First-principles data

formula & space group & case & functional & remark & Ca 2p BE shift referenced to the calcium-on-aluminum defect with charge -1 [eV] & Ca 2p BE shift due to initial-state effects, relative to the Ca-on-Al defect at q = -1 [eV] & Ca 2p XPS shift due to final-state effects (referenced to calcium substituting for aluminum in the -1 charge state) [eV] \\
\hline
α-Al2O3 & R-3c & Ca-N pair (Ca_Al–N_O), charge 0, atom: Ca with 5 O at 2.10 to 2.42 Å and 1 N at 2.21 Å, part of the defect & r2SCAN ΔSCF & such values missed their lab check, which had only other elements & 1.13 & 1.32 & -0.19 \\